## BeBr4InLi (P21/m)
r2SCAN+rVV10 results
DOS effective mass md* of the conduction band: 3.7 mₑ
effective density of states in the conduction band at 300 K: 1.8e+20 cm⁻³
energy difference between the first and second conduction bands: 0.00 eV
mh*: 1.0 mₑ
DOS effective mass m*_DOS (holes): 1.7 mₑ
hole effective density of states (Nv) at 300 K: 5.7e+19 cm⁻³

## Be2Br6Co (C2/c)
r2SCAN+U+rVV10 results
E_form: -0.95 eV/atom

## Pt4Sb3SnSr2 (P-4m2)
DFT (r2SCAN) results
DOS(EF): 0.46 per eV per atom

## GdK2O8RbV2 (P-3m1)
DFT (r2SCAN) results
magnetic moment: 0.50 μ_B/atom